First-principles data

Within DD-PBE0 on HSE06 geometries, Ge on Si's site next to interstitial Si in diamond cubic Si [Fd-3m] (charge +1, spin 1/2, about Cs symmetry, nucleus: Si with 6 Si at 2.41 to 2.53 Å, part of the defect and with the most spin) (remark: this charge is never the stable one; the isotropic part lacks core polarization) is found to have an isotropic ²⁹Si hyperfine coupling a of -59.7 MHz and an axial ²⁹Si hyperfine coupling b (A∥ = a + 2b) of -25.5 MHz.

Interstitial H next to interstitial O in beta-Si3N4 [P63/m] (charge 0, spin 1/2, about C1 symmetry, nucleus: Si with 4 N at 1.72 to 1.74 Å, 3.04 Å from the atom with the most spin) was studied in r²SCAN on HSE06 geometries (remark: this charge is never the stable one; the isotropic part lacks core polarization), where its isotropic ²⁹Si hyperfine coupling a equals 2.78 MHz and its axial ²⁹Si hyperfine coupling b (A∥ = a + 2b) equals -0.41 MHz.

Al on Si's site next to interstitial Cu in α-quartz SiO2 [P3221] (charge +1, spin 1/2, about C1 symmetry, nucleus: Si with 4 O at 1.59 to 1.64 Å, 2.8 Å from the atom with the most spin) was studied in r²SCAN on HSE06 geometries (remark: the isotropic part lacks core polarization), where its isotropic ²⁹Si hyperfine coupling a equals 4.49 MHz and its axial ²⁹Si hyperfine coupling b (A∥ = a + 2b) equals 0.56 MHz.

Within DD-PBE0 on HSE06 geometries, a Ti atom occupying a Si lattice site in 4H-carborundum [P6_3mc, #186] (4H polytype, charge -1, spin 1/2, on the quasi-cubic site of Si, about C1 symmetry, nucleus: Si with 4 C at 1.84 to 1.90 Å, 3.18 Å from the atom with the most spin, the lower in isotropic coupling's size of 2 such) (remark: not fully relaxed; sensitive to the k-mesh; the isotropic part lacks core polarization) is found to have an isotropic ²⁹Si hyperfine coupling a of -26.4 MHz and an axial ²⁹Si hyperfine coupling b (A∥ = a + 2b) of -1.02 MHz.

Within PBEsol on HSE06 geometries, a Zn atom occupying a Si lattice site in sinoite (disilicon dinitride oxide) (charge 0, spin 1, about C1 symmetry, nucleus: Si with 1 O at 1.61 Å and 3 N at 1.71 to 1.74 Å, 1.74 Å from the atom with the most spin) (remark: the isotropic part lacks core polarization) is found to have an isotropic ²⁹Si hyperfine coupling a of 9.80 MHz and an axial ²⁹Si hyperfine coupling b (A∥ = a + 2b) of 0.15 MHz.